DFT results

With DD-PBE0 on HSE06 geometries, we obtain for a substitutional C impurity at the O site adjacent to a substitutional Ga impurity at the Zr site in monoclinic ZrO2 (charge +2, spin 1/2, on the O site with 3 Zr at a mean 2.09 Å, about C1 symmetry, nucleus: Zr with 7 O at 2.05 to 2.30 Å, 3.47 Å from the atom with the most spin) (remark: the isotropic part is numerically unsure by about 3 MHz; the isotropic part lacks core polarization) an isotropic ⁹¹Zr hyperfine coupling a of -13.6 MHz.